Calculated properties

Q: What does r²SCAN give for Al on Sn's site next to F on O's site in rutile SnO2 (P42/mnm) (charge 0) (remark: such values missed their lab check)?
A: The initial-state O 1s binding-energy shift from the perfect crystal (mean over 4 atoms 2.1 Å from the defect's centre) is -0.44 eV, the initial-state O 1s binding-energy shift from the perfect crystal (one atom 3.0 Å from the defect's centre) is -0.41 eV, the initial-state O 1s binding-energy shift from the perfect crystal (mean over 4 atoms 3.6 Å from the defect's centre) is 0.15 eV and the initial-state O 1s binding-energy shift from the perfect crystal (one atom 3.7 Å from the defect's centre) is 0.40 eV.

Task: estimate the PBEsol on HSE06 geometries result for the O_i-N_i complex in 4H-carborundum (P63mc) (4H polytype, charge +2, spin 1/2, about Cs symmetry).
Answer: net spin on all the C atoms 0.51 electrons, net spin on all the N atoms 0.26 electrons, net spin on all the O atoms 0.02 electrons and net spin on all the Si atoms 0.22 electrons

Task: estimate the r²SCAN+rVV10 result for a t-ZrO2 (001) slab in vacuum (P42/nmc, 2 cation layers) (indexed on a 3.6 × 3.6 × 5.2 Å cell, with 2 H2O taken up on each face per 26 Å² cell) (remark: not checked against measurements; the film left that phase as it relaxed, and what it became depends on the search; sensitive to the arrangement of H).
Answer: magnitude of the difference between its faces' vacuum levels 0.00 eV

Q: What does r²SCAN give for an O atom (neighbours Ga at 1.94 Å (which has 5 O), Ga at 1.97 Å (4 O), Ga at 2.13 Å (5 O), Zn at 2.28 Å (4 O); 1.9 Å from the defect) at an O vacancy (charge +1; the missing O was bonded to 1 Ga and 3 Zn; nearest metals Zn at 1.9 Å, Zn at 2.0 Å, Zn at 2.1 Å, Ga at 2.1 Å and Ga at 3.2 Å) in amorphous Ga-Zn-O with Ga:Zn = 1:1 (remark: not checked against measurements; a learned potential made the glass; this form is never the stable one in HSE06)?
A: The isotropic ¹⁷O hyperfine coupling is -84.0 MHz, the principal ¹⁷O hyperfine value (smallest in size) is -74.0 MHz, the principal ¹⁷O hyperfine value (middle in size) is -75.0 MHz and the principal ¹⁷O hyperfine value (largest in size) is -104 MHz.

Q: What does ωB97M-V//r²SCAN+rVV10 give for the etch step (*N)2(*NH)Si(NH2) + HF(g) + HF(g) → (*N)2(*NH)SiF + HF(g) + NH3(g) (HF replacing NH2, with a second HF as the proton's relay) on β-Si3N4(0001) passivated by 6.0 NH2 and 6.0 NH per nm² (1.50 nm² cell) (remark: r2SCAN+rVV10 missed its lab check on barriers; a higher saddle may lie on the way; the saddle covers only a later part of the step)?
A: The activation barrier (from an intermediate) is 1.12 eV and the transition-state energy (relative to the separated reactants) is -0.30 eV.

Task: estimate the HSE06-D3(BJ)//r²SCAN+rVV10 result for the reaction O-H* + Ru(C6H6)(chd) → O-Ru(C6H6)(chd·H)* (Ru(C6H6)(chd) = (benzene)(1,3-cyclohexadiene)ruthenium) at a full inhibitor layer of (dimethylamino)trimethylsilane (bound by SiMe3(NMe2) + H* → SiC3H9* + C2H7N; 0.7 per nm²) on methylated amorphous SiO2 as a model for SiOCH, with 2.8 Si–CH3 nm⁻² and 1.4 OH nm⁻² (1.45 nm² cell) (remark: not checked against measurements; one patch of a glass that a learned potential made; the slab may have a lower form).
Answer: transition-state energy (relative to the separated reactants) 1.11 eV, activation barrier (from the adsorbed state) 1.85 eV, shift of the transition-state energy by the inhibitor (inhibited less uninhibited surface, each at its best site) 0.91 eV and reaction energy (from the separated reactants to the adsorbed products) -0.05 eV

Q: What does r²SCAN give for an O atom (bonded to 1 In, 1 Ga and 2 Zn; 3.09 Å from the defect) at interstitial H (charge -1; as H on metal; nearest metals Ga at 1.6 Å, Zn at 2.1 Å, Ga at 2.7 Å, Ga at 3.1 Å and Ga at 3.2 Å) in amorphous InGaZnO_x (In/Ga/Zn molar ratio 1/2/1) (remark: not checked against measurements; a learned potential made the glass; usually not the lowest form at this charge; includes a lasting rearrangement of the glass; without the cell's charged background, about 0.2 eV higher per unit of positive charge; with the core hole its sign may differ)?
A: The initial-state O 1s binding-energy shift (relative to its element's mean in the defect-free film) is 0.10 eV and the initial-state O 1s binding-energy shift (relative to the same atom without the defect) is -0.01 eV.

Q: What does rev-vdW-DF2//r²SCAN+rVV10 give for the reaction O(surface) + F2(g) → 2 F(surface) + 1/2 O2(g) on initially bare MgO(100), after replacing 0.7 O per nm² by 2 F each (1.41 nm² cell) (remark: not checked against measurements)?
A: The mean reaction energy (from zero up to this coverage) is -4.32 eV.

Task: estimate the HSE06 ΔSCF on r²SCAN+rVV10 geometries result for a C atom (bonded to 3 H and C) of intact adsorbed EtOH on non-crystalline InGaZnO4 carrying 6.9 OH per nm² of surface (coverage 0.86 per nm²) (remark: its lab check passed, but had no case like this; one small patch, and a learned potential made the glass; the surface is metastable, as it has a lower form).
Answer: core-level C 1s binding energy (from the vacuum level of the adsorbate-free surface, calibrated to one measured line) 289.94 eV

Q: What does PBEsol on r²SCAN+rVV10 geometries give for the Ir(111)/Pca2_1-Hf0.5Zr0.5O2(111)/Ir(111) junction in short circuit (8 cation planes thick, ordered alloy, fcc Ir strained to fit the film, abrupt single-domain model, polarization counted from cubic fluorite) (remark: the same calculation in r2SCAN+rVV10 missed its lab check; includes any change in the interface's bonding)?
A: The change in the electron barrier on polarization switching (pointing away from the electrode minus toward it) is -0.12 eV.

Q: What does PBEsol ΔSCF on r²SCAN+rVV10 geometries give for an N atom (in C4H12N, which has no bond to the surface; bonded to 3 H and C; donating 2 H bonds to O) of reacted BuNH2 (turned into C4H12N (with H from the slab, with no bond to the surface)) on (111) surface of TiN with a full oxygen overlayer where the next nitrogen layer would lie and hydrogen on every third oxygen atom (coverage 1.08 per nm²) (remark: not checked against measurements; an idealized termination; other products may be lower; the hole is probably overscreened in this small cell; a charge-transfer final state, so the main line may lie higher)?
A: The core-level N 1s binding-energy shift (relative to N bonded to 2 H and C in gaseous BuNH2, after adding the adsorbate-free surface's work function) is 0.93 eV.

Q: What does r²SCAN+rVV10 give for the reaction Si-C + NH3 → Si-NH2 + H-C of one molecule with one Si-C bond in amorphous SiOCN (hydrogen content 11 at.%, cell composition Si40O40N18C10H14) (at one 1.86 Å bond picked as typical, with the attacked Si bonded to 2 O, 1 N and 1 C, and the leaving C to 2 H and 2 Si at angles of 109°, 110° and 112° to the bond, in the product) (remark: the glass is a bond-switching model)?
A: The Bader charge of the attacked Si is 3.17 e, the Bader charge of the leaving C is -0.75 e, the Bader charge of the molecule's N is -1.66 e and the Bader charge of the transferred H is 0.04 e.

Task: estimate the r²SCAN+rVV10 result for o-Hf0.5Zr0.5O2 (Pca2₁, polar) ((101) film at -2% biaxial strain, one quasi-random Hf16Zr16O64 cell) (remark: not checked against measurements).
Answer: lattice constant a 5.249 Å, lattice constant b 4.939 Å and lattice constant c 5.055 Å

Q: What does r²SCAN+rVV10 give for one titanium atom on an unsupported GaS monolayer with one sulfur vacancy on the upper side (remark: not checked against measurements; leaving the opening costs more; a lower state that displaces an atom of the sheet isn't counted)?
A: The barrier to pass through the sheet from its deepest site is 2.00 eV.

Q: What does r²SCAN give for a Ga atom (neighbours O at 1.89, 1.93, 1.95, 2.07 and 2.31 Å; H at 1.70 Å; nearest metal In at 3.21 Å; 1.7 Å from the defect) at interstitial H (charge -1; as H on metal; nearest metals Ga at 1.7 Å, In at 2.0 Å, Ga at 2.7 Å, In at 3.3 Å and In at 3.3 Å) in amorphous In-Ga oxide (In:Ga = 1:1) (remark: such values missed their lab check; a learned potential made the glass; usually not the lowest form at this charge; the sign means little, as η is near 1)?
A: The quadrupole coupling C_Q of ⁷¹Ga is -17.8 MHz and the field-gradient asymmetry η is 0.91.

Q: What does ωB97M-V//r²SCAN+rVV10 give for Si2Cl6 on AlN(0001) terminated by a 3:1 mix of NH2 and NH3 on the top Al atoms (coverage 1.00 per nm², intact) (remark: not checked against measurements; the slab has an unscreened polarization field; at best metastable, as a reacted form is lower in r2SCAN+rVV10)?
A: The adsorption energy (negative if bound) is -0.60 eV.